Calculated properties

α-quartz GeO2 by r²SCAN => density 4.26 g/cm³, energy above competing phases 58 meV/atom, cohesive energy 4.95 eV/atom [experiment: density = 4.28 g/cm³ (hexagonal quartz-like), cohesive energy = 4.9094 eV per atom (hexagonal, 0 K)]
YAsTe [I4/mmm, #139] by r²SCAN+rVV10 => theoretical band gap 0.00 eV
Hg2PdCa [Fm-3m, #225] by r²SCAN => net magnetic moment 0.00 μB per atom
Li6NBr2F [Fm-3m, #225] by r²SCAN+D4 => net magnetic moment 0.00 μB per atom
Cu3BaTe3 [P4/nmm, #129] by r²SCAN => volume 25.1 Å³ per atom
Tl2SeO3 [Cm, #8] by r²SCAN+rVV10 => volume 19.6 Å³ per atom
Ca3SnS4 [Pm-3m] by HSE06 => net magnetic moment 0.00 μB per atom
CsCl-type TcV by phonons alone in r²SCAN, at 300 K => mean free path of electrons at 300 K in r2SCAN 24.7 nm
cubic AlCs3F6 by r²SCAN (remark: without LO-TO splitting) => highest zone-center phonon frequency 564 cm⁻¹
Al3Ga4Ni3 [Im-3m, #229] by a learned potential, quasi-harmonic to first order, on a structure that the potential relaxed and DFT didn't => thermal expansion along c at 300 K by a learned potential 12.3 10⁻⁶/K
Hf4ZrS3 [P-6m2] by r²SCAN => volume 19.0 Å³ per atom
CuSrSi [P2_13, #198] by r²SCAN, from the optical spectrum => plasma energy of the free electrons 1.55 eV